Formula & Case & Method & Remark & Activation barrier with respect to the separately adsorbed reactants [eV] \\
\hline
reaction Ru(acac)2* + O* → Ru(acac)* + CH3C(O)2CHC(CH3)O* on Ru(10-15) & acac: acetylacetonate & RPBE//rev-vdW-DF2 & a much lower path may exist & 2.61 \\
*Al(CH3)3 + *TiI4 → *Al(CH3)3I + *TiI3 on Al-terminated Al3Ti(110) & - & optB88-vdW//rev-vdW-DF2 & the same calculation in rev-vdW-DF2 missed its lab check; close to its periodic image, so may depend on the cell's size; the path may rise further; a much lower path may exist; only an estimate, as no saddle converged & 1.69 \\
surface reaction Al(CH$_3$CH(CH$_2$)CH$_3$)2(ads) + CuCl(ads) → Al(CH$_3$CH(CH$_2$)CH$_3$)2Cl(ads) + Cu(ads) on θ-CuAl$_2$(001) with Al termination & - & rev-vdW-DF2 & this method missed its lab check; the saddle has no imaginary mode on a rigid slab; the surface itself rearranges & 0.48 \\
reaction NH* + O* → OH* + N* on Ru/Si-terminated CsCl-type RuSi(110) & - & r2SCAN+rVV10//rev-vdW-DF2 & the same calculation in rev-vdW-DF2 missed its lab check & 1.45 \\